DFT results

With HISS, we obtain for C on O's site with added F near the interface of amorphous SiO2 on amorphous InGaZnO4 (model 2) (2.0 Å into the amorphous InGaZnO4 from interface 1) (remark: one site in one model; one charge is only metastable; the glass itself may hold the carrier; includes a wider rearrangement of the stack; the same calculation in HSE06 missed its lab check) a thermodynamic transition level ε(+3/+2) relative to the valence band maximum of amorphous InGaZnO₄ of 4.04 eV.

With TASK, we obtain for V_O + S near the interface of a-Al₂O₃ on a-InGaZnO₄ (distance from interface 1 into the amorphous InGaZnO₄: 2.4 Å) (remark: one site in one model; one charge is only metastable; the glass itself may hold the carrier; the same calculation in HSE06 missed its lab check) a thermodynamic transition level ε(+1/0) relative to the valence band maximum of amorphous InGaZnO₄ of -0.16 eV.